DFT results

formula & symmetry & case & theory & remark & substitutional energy [eV] \\
\hline
Y$_4$InSnC$_2$ & P$\bar{6}$m2 & silicon dopant on an indium site (Si$_{\mathrm{In}}$), 1/4 substitution & MACE-MPA-0 (machine-learned potential) & - & 0.3 \\
SrNiGe$_3$ & I4mm & cobalt dopant on a nickel site (Co$_{\mathrm{Ni}}$), 1/5 substitution & r2SCAN & - & 0.5 \\
AlB2-type VB$_2$ & - & ruthenium dopant on a vanadium site (Ru$_{\mathrm{V}}$), 1/8 substitution & BEEF-vdW & doubtful: it includes the strain energy of another functional's geometry & 2.9 \\
BaAu$_8$Zn$_4$ & C2/m & silver dopant on a gold site (Ag$_{\mathrm{Au}}$) (14-fold site), 1/16 substitution & PBEsol & - & 0.1 \\